Calculated properties

the aqueous cleavage of the Ga-As bond of Ga(OH)2(H2O)-AsH2 (a cluster model of GaAs) by acid hydrolysis with H3O⁺, no further explicit waters, etchant at 1 mol/L, hydrolysis by ωB97M-V/C-PCM//B3LYP-D4 (remark: this method missed its lab check; the change with temperature is unreliable; the metal has fewer neighbors than in many solids, so may react far more easily than its film; the metal may hold too few waters; with so few waters the separated reactants lie too high, so the etchant seems too reactive; ωB97M-V's barriers on metals are below measured ones) → log₁₀(k_TST/s⁻¹) per bond (80 °C, [etchant] = 1 M) -0.6, log₁₀(k_TST/s⁻¹) per bond (160 °C, [etchant] = 1 M) 2.0
H₂O₂-driven Ge–Si bond oxidation involving H₃O⁺ in aqueous medium for a cluster mimicking SiGe (Ge(SiH₃)(OH)₂-SiH₃), 3 additional explicit water molecules, 1 M preassociated etchant, stepwise oxidation by PBE0-D3(BJ)/SMD//B3LYP-D4 (remark: this method missed its lab check; the change with temperature is unreliable; ωB97M-V's barriers for Ge and SiGe are far above those from measured etch rates) → log10 of the reaction rate per bond in 1/s from the Eyring equation at 80 °C with the preassociated etchant complex at 1 M -1.1
Si–N bond cleavage in the silicon nitride cluster model Si(NHSiH₃)₂(OH)-NHSiH₃ by two HF molecules in aqueous solution, reactants plus 3 explicit H2O, preformed etchant complex conc. 1 M, associative mechanism by LC-ωPBE-D3(BJ)/SMD//B3LYP-D4 (remark: this method missed its lab check; the change with temperature is unreliable; ωB97M-V's Si-N barriers are far below those from measured etch rates) → log10 of the reaction rate per bond in 1/s from the Eyring equation at 80 °C with the preassociated etchant complex at 1 M 4.3
aqueous Si-H bond oxidation with AcOOH as the oxidant in the Si(SiH₃)(SnH₃)(OH)-H cluster used to model SiGeSn, 3 extra explicit H2O, [etchant] = 1 M, multistep oxidation pathway by ωB97M-V/C-PCM//B3LYP-D4 (remark: this method missed its lab check; the change with temperature is unreliable) → log₁₀(k_TST/s⁻¹) per bond (80 °C, [etchant] = 1 M) -6.6